anatase TiO2 with 1 Si for Ti in 8 formula units, (001) film at -2% biaxial strain, space group P-42m, the ideal anatase cell's axes a ≤ b, single domain at 0 K and fixed strain | r²SCAN+rVV10 with PBEsol's Born charges and ε∞ (remark: this method missed its lab check; its symmetry isn't settled) | out-of-plane dielectric constant between fields of ±1 MV/cm: 26.3 | electric-field-induced polarisation normal to the film plane at 1 MV/cm: 2.24 μC/cm² | energy density ∫E dP on charging to 1 MV/cm along the surface normal: 0.95 J/cm³
otherwise H-covered 4H-SiC(0001) with bilayer steps, reaction SiCl4(g) → SiCl3* + Cl* (dissociative adsorption; SiCl3 goes to the C atom and Cl to the Si atom) at an atom of a step's edge and the lower terrace's nearest (bare C and bare Si), 2.62 nm² cell | transition-state theory on HSE06-D3(BJ)//r²SCAN+rVV10 (remark: r2SCAN+rVV10 missed its lab check on barriers) | log10 of the reaction rate per free site in s⁻¹ from the gas at 1 Torr and 1100 °C: 3.3 | log10 of the reaction rate per free site in s⁻¹ from the gas at 1 Torr and 1350 °C: 3.1 | log10 of the reaction rate per free site in s⁻¹ from the gas at 1 Torr and 1600 °C: 2.9
beta-Ga2O3, Al_Ga–O_i pair, q = +1, S = 1/2, 6-fold coordinated Ga site with a mean O–Ga distance of 2.00 Å, approximate C1 symmetry | PBEsol on HSE06 geometries | net unpaired spin on all aluminum atoms combined: 0.00 electrons | net unpaired spin on all gallium atoms combined: 0.00 electrons | net unpaired spin on all oxygen atoms combined: 1.00 electrons
unpassivated Si(111)-2×2 surface with silicon adatoms, reaction Si2H6(g) → SiH3* + SiH3* (dissociative adsorption; SiH3 goes to the Si adatom and SiH3 to the Si rest atom) at an adatom and the nearest rest atom (bare Si and bare Si), 1.54 nm² simulation cell | r²SCAN+rVV10 (remark: this method missed its lab check on barriers) | energy barrier measured from the adsorbed state: 0.47 eV | ΔE‡ measured from the infinitely separated reactants: 0.11 eV | activation energy for the back reaction: 2.27 eV | energetic span of the reaction path (largest rise from any state to a later one): 0.47 eV
Ir(111) at a terrace loading of 1.0 Cl/nm², etch step *Ir + *Cl → IrCl(g) (the Ir is an adatom, and takes Cl from the terrace), in-plane supercell area: 1.02 nm2 | RPBE//r²SCAN+rVV10 (remark: not checked against measurements; its electronic state is in doubt; the open-shell product is less sure) | ΔE to the separated products: 3.45 eV
a-SiO2/β-Ga2O3(010), O atom (bonded to 2 Ga at 1.77 to 1.79 Å with an angle of 118°; 0.8 Å into the β-Ga2O3 from the interface) in a stack | HSE06 ΔSCF (remark: atoms' shifts narrowly missed their lab check; one small model of the interface) | O 1s BE shift vs. the mean BE inside β-Ga2O3: -1.24 eV
RuAl (#221), freestanding (111) thin film (t = 0.43 nm), 5 atomic layers thick, Al-terminated top and bottom, current in the [10-1] direction at 300 K | PBEsol on rescaled r²SCAN geometries (remark: not checked against measurements; functionals differ widely on its moments) | ballistic conductance per unit width: 4.14 G₀/nm | ballistic conductance per unit area: 0.747 ×10¹⁵ S/m² | ballistic conductance per unit area relative to bulk: 0.545 | conductivity relative to bulk at the same constant relaxation time: 0.342
InGaZnO4 quenched into the amorphous state at 270 K ps⁻¹, O atom (bonded to 1 Ga and 3 Zn; 3.59 Å from the defect) at interstitial H (charge -1; as a hydroxyl; nearest metals Zn at 2.5 Å, Ga at 2.8 Å, In at 2.9 Å, Zn at 3.0 Å and Ga at 3.1 Å) | LAK on r²SCAN geometries (remark: such values missed their lab check; a learned potential made the glass; metals trap two of the electrons, and in HSE06 such forms are almost never as stable as charge +1; includes a lasting rearrangement of the glass) | ¹⁷O quadrupole coupling constant (C_Q): -2.17 MHz
amorphous In-Ga-Zn oxide (In:Ga:Zn = 1:3:2), O atom (neighbours Ga at 1.82 Å (which has 4 O), Zn at 2.03 Å (4 O), In at 2.13 Å (5 O), Zn at 2.37 Å (5 O)), defect-free, quenched sample 4, rearranged to a lower form, 1 eV broadening, energy scale calibrated to ZnO's measured peak | LAK with a full core hole on r²SCAN geometries (remark: not checked against measurements; a learned potential made the glass) | X-ray absorption cross-section σ at O K-edge peak 1 of 3: 1.12 Mb | peak absorption cross section at the oxygen K edge (2nd peak out of 3): 0.89 Mb | maximum cross-section of the 3rd of 3 peaks in the O K-edge absorption spectrum: 0.65 Mb
gaseous Ir(C5Me5)(CO)⁻, anion of: carbonyl(pentamethylcyclopentadienyl)iridium | ωB97M-V//ωB97X-D3(BJ) | spin multiplicity of the ground state: 2
SnO2:Pb (P42/mnm, 6.25% of the Sn sublattice, [Pb] = 1.7×10²¹ cm⁻³), periodically doped with neutral impurities, r2SCAN cell parameters from before doping, excluding SOC | TASK on r²SCAN geometries (remark: not checked against measurements) | ratio of free-carrier concentration in the host bands to dopant concentration: 0.00
amorphous layers of HfO2 and SiO2 between TiN(001) contacts with 1.7 × 10¹⁴ cm⁻² of additional oxygen, N atom (bonded to 5 Ti at 2.03 to 2.13 Å; 3.5 Å from the defect's centre; in the electrode's outer plane against the amorphous HfO2) at Si on Hf's site (3.4 Å into the amorphous HfO2 from the electrode's outer plane) in a stack | LAK ΔSCF on r²SCAN geometries (remark: atoms' shifts narrowly missed their lab check; one small model of the interface; includes a wider rearrangement of the stack) | nitrogen 1s photoelectron binding energy Eb below the Fermi level, calibrated to one experimental reference line: 396.52 eV | N 1s XPS chemical shift from the mean line of the electrode interior in the defect-free stack: -0.59 eV
amorphous 1:3:6 indium-gallium-zinc oxide, Zn atom (bonded to 5 O; 3.56 Å from the defect) at an O vacancy holding one H (charge +1; as H on metal; the missing O was bonded to 1 In, 1 Ga and 2 Zn; nearest metals Ga at 1.9 Å, Zn at 2.0 Å, Zn at 2.4 Å, In at 2.8 Å and Zn at 3.6 Å) | LAK on r²SCAN geometries (remark: such values missed their lab check; a learned potential made the glass) | ⁶⁷Zn quadrupolar coupling constant C_Q: -14.0 MHz
isolated slab with 6 metal-atom layers built from bulk ferroelectric Pca21 Hf0.5Zr0.5O2 in the (100) orientation, peroxide-forming O adatoms at a coverage of 1 per 26 Å² on each side, polar axis along [001], Hf and Zr on alternating planes | LDA on r²SCAN+rVV10 geometries (remark: not checked against measurements) | specific surface energy (mean of both faces, relative to the crystal and free O2 at 0 K): 1.57 J/m2 | energy with respect to the bulk monoclinic (P21/c) phase and isolated O2 at 0 K: 460.6 meV per cation | bulk energy of the parent phase with respect to monoclinic P21/c bulk: 43.3 meV per cation | chemisorption energy per O from O2 as a peroxo species on the bare film (negative when favoured): -0.396 eV | E_vac at the face with positive polarisation charge referenced to E_vac at the face with negative polarisation charge: -0.17 eV
N on O's site in amorphous In-Ga-Zn oxide (In:Ga:Zn = 2:1:1), at an O site originally bonded to In at 2.02 Å, In at 2.06 Å, In at 2.12 Å | DD-PBE0 (remark: a learned potential made the glass; not checked against measurements, and a related check on crystals missed; a single hole may be bound too weakly; one site in one model) | effective U of the defect: -0.29 eV
theta-TaN (#187), Fe_Ta defect | DFT-PBEsol (remark: not checked against measurements) | relaxation volume: -3.2 Å^3 | local moment of the impurity atom: 2.4 μ_B | total magnetization change on defect formation: 2.7 μ_B | dE_f/dε for biaxial strain in the (001) plane, tension positive: 52 meV/% | ∂E_form/∂ε for [100] uniaxial loading with free lateral relaxation, tensile strain positive: 18 meV/%